Within ωB97M-V//PBE0-D3(BJ), the gas-phase reaction InH2(NMe2) → InH3 + MeN=CH2 (remark: not checked against measurements) is found to have a reaction enthalpy at 298 K of 108.9 kJ/mol, a Gibbs energy of reaction at 298 K and 1 bar of 64 kJ/mol, a Gibbs energy of reaction at 500 K and 1 bar of 34 kJ/mol and a Gibbs energy of reaction at 700 K and 1 bar of 4 kJ/mol.

Within r2SCAN+rVV10, the band of the bend of CH bonded to two C and Hf (the 2nd highest in wavenumber of 5 such; 3 modes per cell) at the reacting site after the step N-H* + Hf(MeCp)2Me(OMe) → N-Hf(MeCp)2(OMe)* + CH4 on β-Si3N4(0001) with 6.0 NH2 and 6.0 NH per nm² (1.5 nm² cell) (remark: such values missed their lab check in r2SCAN+rVV10; the product may have lower forms) is found to have a harmonic wavenumber of the band's lowest mode of 1252 cm-1 and a harmonic wavenumber of the band's highest mode of 1272 cm-1.

HfBe$_2$ in P6/mmm, hexagonal (DFT-r2SCAN optimised crystal structure) was studied in r2SCAN + SOC + Boltzmann transport with a constant mean free path (remark: the same calculation in r2SCAN missed its lab check; the lattice has imaginary phonons at 295 K in one or more functionals), where its ordinary weak-field Hall coefficient at 295 K (negative if electron-like) (field along a) equals 0.638 ×10⁻¹⁰ m³/C, its ordinary weak-field Hall coefficient at 295 K (negative if electron-like) (field along c) equals 3.14 ×10⁻¹⁰ m³/C and its ordinary weak-field Hall coefficient at 295 K (negative if electron-like) (averaged over directions) equals 1.47 ×10⁻¹⁰ m³/C.

Substitutional Ga on the Si site in α-quartz SiO$_2$ in P3$_2$21, trigonal (charge -1, atom: Si with 4 O at 1.58 to 1.63 Å, 3.1 Å from the defect) was studied in r2SCAN meta-GGA, where its Bader charge of Si (ground state) equals 3.25 e and its change in the Bader charge of Si (from the perfect crystal) equals -0.01 e.